Calculated properties

| Compound | Space group | Case | Functional | Remark | low-field ordinary Hall constant at 295 K for a field applied along the a direction (positive if hole-like) [×10⁻¹⁰ m³/C] | Weak-field ordinary Hall coefficient at 295 K with the magnetic field along the b axis [×10⁻¹⁰ m³/C] | Initial slope dρ_H/dB of the ordinary Hall resistivity at 295 K for B ∥ c (negative if electron-like) [×10⁻¹⁰ m³/C] | Orientationally averaged weak-field ordinary Hall coefficient at 295 K [×10⁻¹⁰ m³/C] |
|---|---|---|---|---|---|---|---|---|
| BaIrIn4 | Pmma | r2SCAN structure, axes b < c < a | LAK + Boltzmann transport with a constant mean free path | the same calculation in r2SCAN missed its lab check | 8.06 | 14.1 | 9.69 | 10.6 |